Calculated properties

Crystal; Symmetry; Case; Functional; Remark; Result
hydroxylated (1̄11) surface of monoclinic HfO₂ (2.3 terminal OH/nm², 2.3 bridging OH/nm², 2.3 H₂O/nm²); -; "O atom (in C5H7O2; bonded to C, and to Hf of the surface) of reacted acetylacetone (enol) (split into C5H7O2 (on Hf) and H (on O)), coverage 0.76 per nm²"; PBEsol ΔSCF on r2SCAN+rVV10 geometries; "not checked against measurements; other products may be lower"; shift in oxygen 1s binding energy from that of oxygen bonded to carbon in acetylacetone vapor -0.88 eV
HfO2/SiO2 on Si(110); -; "O atom (bonded to 3 Hf at 2.01 to 2.07 Å; 2.4 Å from the defect's centre; 1.2 Å into the amorphous HfO2 from the SiO2/HfO2 interface nearest the channel's lower face) at interstitial H (charge -1; 0.3 Å into the amorphous HfO2 from the SiO2/HfO2 interface nearest the channel's lower face) in a stack"; PBEsol ΔSCF on HSE06 geometries; "atoms' shifts narrowly missed their lab check; one small model of the interface; includes this model's interface dipole"; "EB(O 1s) − mean EB(O 1s, interior of defect-free a-SiO₂ on the upper channel face) -1.78 eV; ground-state part of the O 1s core-level binding-energy shift vs. the average line in defect-free a-SiO₂ on the channel's upper face -0.80 eV; final-state ΔEB of O 1s relative to the mean line in amorphous SiO₂ on the channel's upper surface without the defect -0.98 eV"
amorphous SiO2 between W(110) electrodes with 1.8 more O per nm²; -; "O atom (bonded to 2 Si at 1.62 to 1.65 Å with an angle of 141°; 1.9 Å from the defect's centre; 3.3 Å into the amorphous SiO2 from the electrode's outer plane) at an O vacancy (1.7 Å into the amorphous SiO2 from the electrode's outer plane) in a stack"; PBEsol ΔSCF on r2SCAN geometries; "atoms' shifts narrowly missed their lab check; one small model of the interface; the stack has a lower, rebuilt form"; "O 1s CLS vs. the same atom with the defect absent -0.69 eV; O 1s chemical shift due to initial-state effects, relative to the same atom in the defect-free system -0.17 eV; O 1s chemical shift due to final-state effects, relative to the same atom in the defect-free system -0.52 eV"
monoclinic ZrO2; P21/c; Ge on Zr's site next to Ti on Zr's site, charge -2, atom: O with 1 Ti at 1.85 Å, 1 Ge at 2.02 Å and 1 Zr at 2.18 Å, 1.9 Å from the defect; PBEsol ΔSCF on r2SCAN geometries; such values missed their lab check; "O 1s binding energy shift with respect to the corresponding site in the pristine bulk -0.34 eV; O 1s core-level binding energy shift relative to the average over O sites in the perfect crystal -0.56 eV"
HfZrO4; Pc; Ga on Hf's site next to La on Hf's site, polar orthorhombic phase, Hf and Zr in alternate (001) planes, charge -2, atom: O with 2 Zr at 2.02 to 2.21 Å and 1 Hf at 2.06 Å, 2.9 Å from the defect; PBEsol ΔSCF on r2SCAN geometries; such values missed their lab check; "O 1s binding energy shift with respect to the corresponding site in the pristine bulk -1.06 eV; O 1s core-level binding energy shift relative to the average over O sites in the perfect crystal -0.83 eV"
amorphous ZrO₂ on an amorphous Al₂O₃ substrate; -; "O atom (bonded to 3 Zr at 2.02 to 2.21 Å; 2.3 Å from the defect's centre; 0.7 Å into the amorphous ZrO2 from the interface) at an O vacancy (charge 0; 1.8 Å into the amorphous ZrO2 from the interface) in a stack"; r2SCAN ΔSCF on HSE06 geometries; "atoms' shifts narrowly missed their lab check; one small model of the interface"; O 1s binding energy shift relative to the average inside the defect-free amorphous ZrO₂ 0.06 eV
amorphous Ga-Zn-O with Ga:Zn = 2:1; -; "O atom (neighbours Ga at 1.87 Å (which has 4 O), Ga at 1.87 Å (4 O), Zn at 1.92 Å (4 O); 3.9 Å from the defect) at an O vacancy (charge 0; the missing O was bonded to 3 Ga; nearest metals Ga at 1.4 Å, Ga at 2.2 Å, Ga at 2.8 Å, Zn at 3.3 Å and Ga at 3.3 Å)"; HSE06 ΔSCF on r2SCAN geometries; "not checked against measurements; a learned potential made the glass"; XPS chemical shift ΔEb of the O 1s level relative to its mean in the defect-free film 0.72 eV
a-Ga₂O₃; -; random atom, defect-free; r2SCAN ΔSCF; "not checked against measurements; a learned potential made the glass"; "O 1s BE shift vs. the defect-free film's O mean (average of 64 sites) -0.05 eV; O 1s chemical shift with respect to the average O 1s binding energy in the defect-free film, lowest of 64 sites -1.10 eV; O 1s core-level binding energy shift relative to the O average in the defect-free film (maximum over 64 sites) 0.93 eV; 1σ of the O 1s CLS (N = 64 sites) 0.48 eV; O 1s BE shift vs. the defect-free film's O mean (average of the 3 sites with 2 Ga as bonded neighbors) -0.75 eV; O 1s BE shift vs. the defect-free film's O mean (average of the 56 sites with 3 Ga as bonded neighbors) -0.01 eV"